Calculated properties

Compound & Space group & Case & Theory & Remark & Result \\
\hline
SrNd$_{3}$Ni$_{2}$O$_{8}$ (strontium neodymium nickel oxide) & Amm2 & - & r²SCAN+U & 4f moments left out; the magnetic order is undecided & largest atomic moment 1.51 μB; magnetisation 0.00 T; lead of parallel spins over the best other order 0.0 meV per magnetic atom \\
FeO (iron oxide) & C2/c & - & r²SCAN+U & - & lowest optical vibration at Γ 148 cm⁻¹ \\
Li$_{5}$YS$_{4}$ (lithium yttrium sulfide) & Immm & - & r²SCAN & - & shear modulus 27 GPa; Young's modulus 68 GPa \\
(100) Er$_{2}$Li$_{2}$B$_{2}$SeO$_{10}$ surface & P2$_{1}$/c & - & r²SCAN & 4f levels left out & ionization potential 6.49 eV \\
Y$_{3}$GaTe$_{2}$ (yttrium gallium telluride) & Immm & - & HSE06 & - & density 5.81 g/cm³; energy above competing phases 20 meV/atom \\
NbNiSi & Pnma & - & r²SCAN & - & density 7.43 g/cm³; energy above competing phases -47 meV/atom; cohesive energy 6.01 eV/atom; states at Fermi level 0.61 per eV per atom \\
ZnMgSi$_{2}$P$_{4}$ & I$\bar{4}$ & - & HSE06 & - & calculated least direct gap 2.02 eV; density 2.80 g/cm³; energy above competing phases 13 meV/atom \\
TiSn$_{2}$O$_{6}$ (titanium tin oxide) & P4$_{2}$/mnm & - & TASK & - & calculated band gap 2.70 eV \\
(001) intermetallic Ti$_{6}$TaRh$_{5}$ surface & Immm & - & r²SCAN & - & surface energy 1.98 J/m2 \\
Pb$_{3}$B$_{2}$O$_{6}$ & C2/m & - & r²SCAN & - & calculated Kane energy of the transition across the least direct gap 1.83 eV \\
Sc6AsS3 & P21/m & (30-1) surface & r²SCAN & - & surface energy 1.02 J/m2 \\
Zr4CuAs & I422 & - & r²SCAN & - & shear modulus 52 GPa; Young's modulus 137 GPa \\
SnAsTe$_{3}$ & R3m & - & r²SCAN & - & volume 30.9 Å³/atom \\
Ti$_{5}$Ga$_{3}$O (titanium gallium oxide) & P6$_{3}$/mcm & (10$\bar{1}$1) slab & r²SCAN & - & surface energy 1.95 J/m2 \\
K$_{2}$Cu$_{2}$ThS$_{4}$ (potassium copper thorium sulfide) & C2/m & - & a photodiode's simulation (drift-diffusion, with HSE06's gap and carriers and r²SCAN's spectrum) & - & bandwidth-efficiency product 0.00 GHz; quantum efficiency at 850 nm 0.00 % \\
SnHg$_{2}$SiAs$_{4}$ & I$\bar{4}$ & - & r²SCAN+rVV10 & - & calculated band gap 0.00 eV \\